DFT results

## gallium arsenide GaAs, S–H complex (S_As–Hᵢ), charge +1, spin 1/2, about C3v symmetry, nucleus: As with 4 Ga at 2.42 to 2.45 Å, 4.57 Å from the atom with the most spin, mean of 3 alike
HSE06 results
remark: this charge is never the stable one
quadrupole coupling eQVzz/h of ⁷⁵As: 8.29 MHz
field-gradient asymmetry η: 0.66
net spin on the atom (in its Voronoi cell): 0.040 electrons
net s spin on the atom (in its PAW sphere): 0.001 electrons
net p spin on the atom (in its PAW sphere): 0.018 electrons
net d spin on the atom (in its PAW sphere): 0.001 electrons